Computed values

α-cristobalite SiO2(101) surface with 4.9 single silanol groups per nm², Si atom (in C3H9O4Si; bonded to 2 O and C, and to O of the surface) of the adsorbed product of the step O-SiMe2(OMe)* + O3 → O-SiMe(OMe)(OOOMe)* (earlier: SiMe2(OMe)2 binds at O-H and loses OMe as MeOH), θ = 0.61 nm⁻² by r2SCAN+rVV10 (remark: the product may have lower forms) => shortest bond length Si-O 1.64 Å, longest bond length Si-O 1.68 Å, bond length Si-C 1.84 Å, bond length Si-O (to the surface) 1.60 Å, height above the adsorbate-free surface's top heavy atom 1.6 Å